DFT results

| Compound | Case | Theory | Remark | Initial-state Si 2p binding-energy shift caused by the defect (mean over 2 atoms 3.9 Å from the defect's centre, the 3rd highest in value of 3 sorts there) [eV] | Initial-state Si 2p core-electron binding energy shift (ΔCEBE) induced by the defect on one atom lying 3.9 Å from its centre, the 2nd of 3 classes at that radius from highest to lowest value [eV] | Initial-state Si 2p core-electron binding energy shift (ΔCEBE) induced by the defect on one atom lying 3.9 Å from its centre, the highest in value of 3 classes at that radius [eV] |
|---|---|---|---|---|---|---|
| structural model 3 of SiO2 on (001)-oriented Si | Si dangling bond (backed by three Si, a model of the Pb1 centre) (charge +1; 1.4 Å into the Si from the interface; nearest its centre are Si at 0.0 Å, Si at 2.3 Å and Si at 2.3 Å) in a stack | PBEsol on HSE06 geometries | atoms' shifts narrowly missed their lab check; one small model of the interface | 0.28 | 0.33 | 0.41 |